DFT results

When Tl2CdGeTe4 (space group I-42m) is calculated with HSE06, the calculated VBM–CBM gap is 0.71 eV.